r2SCAN+D3(BJ) predicts that ordered Hf0.5Zr0.5NbN2 (P3m1, No. 156) has an electronic density of states near the Fermi level (within about 0.2 eV) of 0.294 states/eV per atom. r2SCAN+D3(BJ)-ATM predicts that ordered Mg0.5Zn0.5La2Ag (R-3m, No. 166) (ε_[0001] = +1%, uniaxial) has an electronic density of states near the Fermi level (within about 0.2 eV) of 1.029 states/eV per atom, an energy relative to the unstrained structure of 0.586 meV atom⁻¹ and a uniaxial stress (+ tensile, − compressive) of 0.659 GPa.